Within harmonic transition-state theory on rev-vdW-DF2, the reaction MoF6* + SiH3* → MoF5* + SiH3F* on Mo(110) (remark: this method missed its lab check on barriers; only an estimate, as no saddle converged) is found to have a log10 of the reverse rate coefficient in s⁻¹ per surface site at 300 °C, for unit coverages of the reacting species of -15.4.

the reaction Al(acac)(CH3)2* → Al(CH3)2* + acac* on Ru(0001) (acac: acetylacetonate) was studied in harmonic transition-state theory on optB88-vdW//rev-vdW-DF2 (remark: the same calculation in rev-vdW-DF2 missed its lab check on barriers; only an estimate, as no saddle converged; further bonds break past the saddle), where its log10 of the reverse rate coefficient in s⁻¹ per surface site at 300 °C, for unit coverages of the reacting species equals 10.1 and its log10 of the reactive sticking coefficient at 300 °C equals 0.0.